First-principles data

With r2SCAN+rVV10, we obtain for the P_Se + V_Se pair on opposite faces of a free-standing 2H-WSe$_2$ monolayer (remark: a lower bound, as the guest's own compounds aren't counted; not checked against measurements) a formation energy of the neutral defect under W-rich conditions, with P from black P of 2.61 eV and a formation energy of the neutral defect under Se-rich conditions, with P from black P of 4.23 eV.
With r2SCAN+rVV10, we obtain for Re on Mo's site beside O on S's site in free-standing monolayer 2H-MoS2 (remark: not checked against measurements) a formation energy when neutral (from hcp Re, O2 gas, bcc Mo and α-S) of 0.71 eV.
Calculations on an in-layer tungsten interstitial in freestanding single-layer 2H-WS$_2$ biaxially stretched by 4% with r2SCAN+rVV10 (remark: not checked against measurements) yield a neutral defect formation energy referenced to bcc W of 4.28 eV, a neutral-state formation energy at the W-rich chemical potential limit of 4.28 eV and a neutral-state formation energy at the S-rich chemical potential limit of 6.67 eV.
Calculations on Ti on Se's site in free-standing monolayer 2H-MoSe2 with r2SCAN+rVV10 (remark: not checked against measurements) yield a formation energy when neutral (from hcp Ti and solid Se) of 2.54 eV.